Computed values

- P21/c monoclinic phase of ZrO2 with Be dopants at 3.12% of cation sites and charge-neutralizing O vacancies at 1.56% of sites, in-plane lattice fixed to the polar phase's (001) plane at -2% biaxial strain, most stable orientation of this phase, one Zr31BeO63 special quasirandom structure: r2SCAN+rVV10 monoclinic angle 97.9 degrees, average volume per cation 34.05 Å³, average in-plane stress (positive = tensile, negative = compressive) -8.0 GPa